When ordered Mg0.25Zn1.75Ga3 (space group R-3) is calculated with r2SCAN meta-GGA, the average Bader charge of Mg is 1.55 e, the average Bader charge of Zn is -0.03 e and the average Bader charge of Ga is -0.11 e. We ran r2SCAN meta-GGA on Ca2Mg12Ga7 (space group P-3) and found that its average Bader charge of Ca is 1.33 e, its average Bader charge of Mg is 1.43 e and its average Bader charge of Ga is -2.82 e. We ran r2SCAN+rVV10 on BaHgSn2Br8 (space group P-1) and found that its E_form is -1.11 eV atom⁻¹. When RbPdScCl6 (space group P312) is calculated with r2SCAN+rVV10, the volume per atom is 29.2 Å3/atom. We ran r2SCAN meta-GGA on Mg3ScS4 (space group I4/mmm) and found that its 3d orbital population per Sc atom (occupied states) is 2.0, its 3p orbital population per S atom (occupied states) is 5.3 and its DOS-weighted average of E − EF over occupied S 3p states is -5.59 eV. When RuPt7 (space group Fm-3m) is calculated with r2SCAN meta-GGA, the spectral reflectance R(λ) at 450 nm is 74 %, the spectral reflectance R(λ) at 550 nm is 77 %, the spectral reflectance R(λ) at 633 nm is 79 % and the spectral reflectance R(λ) at 650 nm is 80 %. When CaLa4Mg2 (space group R-3m) is calculated with r2SCAN meta-GGA, the ωp is 2.73 eV, the rms Fermi velocity ⟨v_F²⟩^(1/2) is 2.99 ×10⁵ m/s, the bulk resistivity × electron mean free path is 20.7 ×10⁻¹⁶ Ω m², the lowest free-carrier plasma energy is 2.63 eV, the maximum plasma frequency is 2.92 eV and the product of resistivity and electron mean free path along the most favourable axis is 18.7 ×10⁻¹⁶ Ω m². When KRhF4 (space group P21/c) is calculated with HSE06 hybrid DFT, the calculated bandgap energy is 3.15 eV.